Calculated properties

beta-Si3N4 (space group P63/m), silicon-on-nitrogen antisite defect (Si_N), charge +2, spin 1/2, on the N site with 3 Si at a mean 1.73 Å, about C1 symmetry, nucleus: N with 3 Si at 1.70 to 1.76 Å, 2.76 Å from the atom with the most spin
functional: r2SCAN on HSE06 geometries
remark: in a test radical the isotropic part was over 25% off the all-electron value
isotropic ¹⁴N hfcc: 18.9 MHz
¹⁴N dipolar HFCC A_dip (A∥ = A_iso + 2A_dip): 6.25 MHz